HSE12s predicts that Sc2Hf3ZrZn6 in I4mm has an electronic DOS in a window of about ±0.4 eV centered on the Fermi energy of 0.512 states/eV per atom and a ScZr2Zn3–ScHf2Zn3 mixing energy (P4/mmm endmembers as reference) of -0.647 meV/atom.
PBEsol gives the neutral point defect H_i in tetragonal MgSc2Ni in #123 (32-atom simulation cell) an electronic DOS in a window of about ±0.4 eV centered on the Fermi energy of 0.764 states/eV per atom.
PBEsol gives orthorhombic Ir2Si in #62 an electronic DOS in a window of about ±0.4 eV centered on the Fermi energy of 0.477 states/eV per atom.
HSE06 predicts that monoclinic Ca6Pd5 in #12 has an electronic DOS in a window of about ±0.4 eV centered on the Fermi energy of 0.331 states/eV per atom.
HISS predicts that the neutral point defect V_Te (site 4 of 6) in monoclinic In6GaTe6Se in #8 (42-atom simulation cell) has an electronic DOS in a window of about ±0.4 eV centered on the Fermi energy of 0.290 states/eV per atom.
r2SCAN+D3(BJ) gives the neutral point defect Ti_Al in hexagonal Ti2Al in #189 (36-atom simulation cell) an electronic DOS in a window of about ±0.4 eV centered on the Fermi energy of 0.721 states/eV per atom.
PBEsol predicts that triclinic ZrTiMo2C4 in #2 has an electronic DOS in a window of about ±0.4 eV centered on the Fermi energy of 0.337 states/eV per atom.
BEEF-vdW gives 6R-TaS2 an electronic DOS in a window of about ±0.4 eV centered on the Fermi energy of 0.529 states/eV per atom.
PBEsol predicts that the neutral point defect V_Ti in rhombohedral Ti3Pd4 in #148 (28-atom simulation cell) has an electronic DOS in a window of about ±0.4 eV centered on the Fermi energy of 1.077 states/eV per atom.
AM05 predicts that the neutral point defect Ca_In in tetragonal Ca2InBi5 in #139 (32-atom simulation cell) has an electronic DOS in a window of about ±0.4 eV centered on the Fermi energy of 0.518 states/eV per atom.
optB88-vdW gives tetragonal Ag4Zn3 in #139 (remark: doubtful) an electronic DOS in a window of about ±0.4 eV centered on the Fermi energy of 0.282 states/eV per atom.
BLYP predicts that the point defect Ag_Ir (site 1 of 4) in tetragonal ScTi2Ir9 in #123 (with 11.1% silver) has an electronic DOS in a window of about ±0.4 eV centered on the Fermi energy of 0.785 states/eV per atom.
PBEsol predicts that orthorhombic VO2 in #63 has an electronic DOS in a window of about ±0.4 eV centered on the Fermi energy of 0.430 states/eV per atom, a spin polarization near the Fermi level of 86.92 % and a largest single-site spin moment (m_max) of 1.545 μ_B.
mBEEF gives the neutral point defect V_S (site 1 of 8) in trigonal NbW2SnS8 in #156 (36-atom simulation cell) an electronic DOS in a window of about ±0.4 eV centered on the Fermi energy of 0.267 states/eV per atom.
HSE06 gives tetragonal Zr2MgTi5Ru4 in #107 (near pair) an electronic DOS in a window of about ±0.4 eV centered on the Fermi energy of 0.485 states/eV per atom.
HSEsol predicts that the neutral point defect V_O (site 1 of 2) in triclinic Nb3WO6 in #1 (30-atom simulation cell) (remark: doubtful: the cells may differ in a second way, such as a distortion that only some of them made, so their differences needn't come from the stated change) has an electronic DOS in a window of about ±0.4 eV centered on the Fermi energy of 0.260 states/eV per atom.
LDA gives a neutral Sr vacancy in SrPtZn in P4/nmm (24-atom cell) an electronic DOS in a window of about ±0.4 eV centered on the Fermi energy of 0.345 states/eV per atom.
PBEsol predicts that monoclinic LaCu4Si2 in #10 has an electronic DOS in a window of about ±0.4 eV centered on the Fermi energy of 0.339 states/eV per atom.
r2SCAN+rVV10 predicts that the point defect Sc_Nb in tetragonal NbRh in #123 (sublattice concentration 1/16) has an electronic DOS in a window of about ±0.4 eV centered on the Fermi energy of 0.824 states/eV per atom.
MGGAC predicts that monoclinic PtPdTeSe3 in #7 has an electronic DOS in a window of about ±0.4 eV centered on the Fermi energy of 0.247 states/eV per atom.
HSE06 gives the neutral point defect Ge_Au (5-fold site) in tetragonal Sr2Au3Sn4Ge in #115 (30-atom simulation cell) an electronic DOS in a window of about ±0.4 eV centered on the Fermi energy of 0.281 states/eV per atom.
PBEsol gives monoclinic SrPdPO5 in #15 (remark: doubtful: a missing or small moment may come from starting with too little spin, or none) an electronic DOS in a window of about ±0.4 eV centered on the Fermi energy of 0.469 states/eV per atom.
r²SCAN predicts that tetragonal Sc2Te in #139 has an electronic DOS in a window of about ±0.4 eV centered on the Fermi energy of 0.857 states/eV per atom.
SOGGA predicts that tetragonal SrCa2LaNi in #123 has an electronic DOS in a window of about ±0.4 eV centered on the Fermi energy of 0.943 states/eV per atom.
HISS predicts that the point defect Ta_V in hexagonal VMoN2 in #187 (sublattice concentration 1/9) has an electronic DOS in a window of about ±0.4 eV centered on the Fermi energy of 0.368 states/eV per atom.
AM05 predicts that rhombohedral Ca2Pd3Si in #166 has an electronic DOS in a window of about ±0.4 eV centered on the Fermi energy of 0.372 states/eV per atom.
BEEF-vdW gives a neutral Ge-on-Sn antisite in SnGe11 in R3 (48-atom cell) an electronic DOS in a window of about ±0.4 eV centered on the Fermi energy of 0.056 states/eV per atom.
r²SCAN gives monoclinic Ba4Sn2SiGe9 in #8 an electronic DOS in a window of about ±0.4 eV centered on the Fermi energy of 0.379 states/eV per atom.
r2SCAN+SOC predicts that tetragonal Ca2Pt3AlGe4 in #115 has an electronic DOS in a window of about ±0.4 eV centered on the Fermi energy of 0.381 states/eV per atom.
r2SCAN-L predicts that a neutral Ti-on-Pd antisite in Ti6PdIn in Pm-3 (32-atom cell) has an electronic DOS in a window of about ±0.4 eV centered on the Fermi energy of 1.426 states/eV per atom.
LDA predicts that Ge2Si5C in Cm has an electronic DOS in a window of about ±0.4 eV centered on the Fermi energy of 0.081 states/eV per atom.
PBEsol gives the neutral point defect V_Ni in hexagonal Hf2Pt3Ni3 in #194 (48-atom simulation cell) an electronic DOS in a window of about ±0.4 eV centered on the Fermi energy of 0.236 states/eV per atom.